Computed values

We ran mBEEF on an Ir5Cr(010) slab (Cmmm) (22.7-Å-thick slab) and found that its calculated bandgap is 0.00 eV.